Calculations on HfPtSe₈SnTi [#10] with vdW-DF yield a calculated band gap of 0.0 eV.
Calculations on Ga₂Ir [#71] with r2SCAN (remark: doubtful) yield an electron-phonon coupling constant λ of 0.759 and an electrons' mean free path at 300 K of 6.928 nm.
Calculations on HfRu2Si2 [I4/mmm] (on the lattice of HfNi2Si2) with LDA yield a density of states within about 0.2 eV of the Fermi level of 0.627 states/eV per atom.
Calculations on zinc-blende beryllium selenide ((001) in-plane biaxial strain of +0.5%) with r2SCAN+rVV10 yield a volume of 17 Å³/atom.
Calculations on NiPd₅ [#189] with HSE06 (remark: without LO-TO splitting) yield a highest zone-center phonon of 198 cm-1.
With HSE06, we obtain for BaSrAsI [R3m] (on the lattice of BaSrSbI) a calculated band gap of 2.3 eV.
With TM, we obtain for BaCuSnZn [#160] a density of states within about 0.2 eV of the Fermi level of 0.597 states/eV per atom and a mean Fermi velocity of 4.479 10⁵ m/s.
Calculations on N₂SZr₂ [#164] with PBEsol yield a formation energy of -1.9 eV/atom.